- Sc2SbS [P-6m2]: PBEsol c13 68.00 GPa, c33 167.7 GPa, c44 68.50 GPa, free-carrier plasma energy averaged over all directions 3.310 eV, unscreened plasma energy in the basal plane 3.619 eV, c-axis Drude plasma frequency 2.583 eV
- CaGaAlS4 [P4/nbm]: PBEsol c13 19.25 GPa, c33 133.4 GPa, c44 24.18 GPa, ν (Hill average) 0.245, polycrystalline longitudinal sound velocity 5.147 km s⁻¹, polycrystalline transverse sound velocity 2.990 km s⁻¹
- NbVN2 [P3m1]: PBEsol c13 208.8 GPa, c33 498.0 GPa, c44 31.59 GPa, free-carrier plasma energy averaged over all directions 3.242 eV, unscreened plasma energy in the basal plane 3.260 eV, c-axis Drude plasma frequency 3.204 eV
- tetragonal intermetallic YScZn2 [P4/mmm]: PBEsol c13 57.54 GPa, c33 113.9 GPa, c44 53.34 GPa, free-carrier plasma energy averaged over all directions 3.546 eV, unscreened plasma energy in the basal plane 3.959 eV, c-axis Drude plasma frequency 2.524 eV